DFT results

Q: What does r²SCAN give for NaScCr2O8·2H2O in C2/c, #15?
A: The mean Bader charge (Na) is 0.92 e, the mean Bader charge (Sc) is 2.19 e, the mean Bader charge (Cr) is 2.21 e, the mean Bader charge (O) is -1.02 e and the mean Bader charge (H) is 0.66 e.

Task: estimate the r²SCAN result for LaPt2Sb2 in P4/nmm.
Answer: mean Bader charge (La) 1.65 e, mean Bader charge (Pt) -1.13 e and mean Bader charge (Sb) 0.30 e